At the HSE06 hybrid DFT level, Ba<sub>5</sub>Sb<sub>3</sub> (P6<sub>3</sub>/mcm, #193) shows a calculated minimum direct band gap of 0.54 eV.
At the HSE06+D3 level, As<sub>2</sub>Ca<sub>3</sub>Cs<sub>4</sub>S<sub>2</sub> (Cccm, #66) shows an enthalpy of formation of -1.3 eV/atom.
According to r²SCAN+rVV10, Bi<sub>2</sub>NbSc (Pmma, #51) has a crystallographic density D<sub>x</sub> of 8.92 g/cm3, an atomisation energy per atom of 4.28 eV/atom and a density of states at the Fermi level of 0.38 per eV per atom.
According to r2SCAN meta-GGA, MgWN2 (P31) has a B<sub>0</sub> of 239 GPa.
According to r2SCAN meta-GGA, CuP (Pbca, #61) has a B<sub>0</sub> of 116 GPa.
According to r²SCAN+rVV10, PtZn<sub>3</sub> (I4/mmm, #139) has a modulus of rigidity of 58 GPa and a modulus of elasticity in tension of 156 GPa.
According to r2SCAN meta-GGA, Mo<sub>2</sub>Ni<sub>3</sub>Pd<sub>3</sub>W (Pmmn, #59) has a crystallographic density D<sub>x</sub> of 11.89 g/cm3, an energy above the convex hull of competing phases of 86 meV per atom, an atomisation energy per atom of 5.04 eV/atom and a density of states at the Fermi level of 0.74 per eV per atom.
According to r2SCAN meta-GGA, N<sub>9</sub>Ti<sub>12</sub>Zn<sub>8</sub> (P-1, #2) has an average volume per atom of 12 Å³/atom.
At the r²SCAN+U+rVV10 level, the (150) MoO<sub>7</sub>RbRe surface (Cmc2<sub>1</sub>, #36) (remark: perhaps lowered by a distortion) shows a surface energy per unit area of 0.4 J/m2.
According to r2SCAN meta-GGA, the (201) C<sub>4</sub>Th<sub>3</sub>U surface (Cmmm, #65) (remark: on (201), N next to Th, H to C) has a NH<sub>3</sub> dissociated-state energy with the fragments next to each other (r2SCAN meta-GGA) of -1.60 eV.
According to r2SCAN meta-GGA, Au<sub>2</sub>Pt<sub>3</sub> (Cmcm, #63) has a crystallographic density D<sub>x</sub> of 20.06 g/cm3, an energy above the convex hull of competing phases of 40 meV per atom, an atomisation energy per atom of 4.74 eV/atom and a density of states at the Fermi level of 0.98 per eV per atom.
According to r2SCAN meta-GGA, Ca<sub>2</sub>Cu<sub>9</sub>O<sub>36</sub>Ru<sub>4</sub>Ti<sub>8</sub> (Immm, #71) has a B<sub>0</sub> of 225 GPa.